Simulation summary

[r²SCAN+rVV10] Pca2_1 HfO₂ (001) slab in vacuum (6 cation layers), 1 HCl added per 26 Å² cell on each of the two surfaces, polar c axis, (+) and (−) faces those of the as-cut slab (remark: not checked against measurements; the film left that phase as it relaxed, and what it became depends on the search): average cation Bader charge in cation layer 1 (counted from the positive polar surface) = 2.60 e, average cation Bader charge in cation layer 2 (counted from the positive polar surface) = 2.65 e, average cation Bader charge in cation layer 3 (counted from the positive polar surface) = 2.65 e, average cation Bader charge in cation layer 4 (counted from the positive polar surface) = 2.65 e, average cation Bader charge in cation layer 5 (counted from the positive polar surface) = 2.65 e, average cation Bader charge in cation layer 6 (counted from the positive polar surface) = 2.61 e
[r²SCAN+rVV10] Pca2_1 Hf₀.₅Zr₀.₅O₂ (101) slab in vacuum (8 cation layers), spontaneous polarization along c, Hf and Zr on alternating atomic planes, 1 F⁻ per 37 Å² added at the positive surface with an equal number of O exchanged for F at the negative one (remark: not checked against measurements): average cation Bader charge in cation layer 1 (counted from the positive polar surface) = 2.62 e, average cation Bader charge in cation layer 2 (counted from the positive polar surface) = 2.66 e, average cation Bader charge in cation layer 3 (counted from the positive polar surface) = 2.67 e, average cation Bader charge in cation layer 4 (counted from the positive polar surface) = 2.67 e, average cation Bader charge in cation layer 5 (counted from the positive polar surface) = 2.67 e, average cation Bader charge in cation layer 6 (counted from the positive polar surface) = 2.67 e
[r²SCAN+rVV10] a free-standing (100) film of 6 cation layers cut from polar orthorhombic (Pca21) ZrO2, polar axis c, at +1.5% biaxial strain, bare (remark: not checked against measurements; it may have no barrier to the lower form; only metastable): average Bader charge per cation in cation layer 1 from each surface, both sides averaged = 2.61 e, average Bader charge per cation in cation layer 2 from each surface, both sides averaged = 2.68 e, average Bader charge per cation in cation layer 3 from each surface, both sides averaged = 2.68 e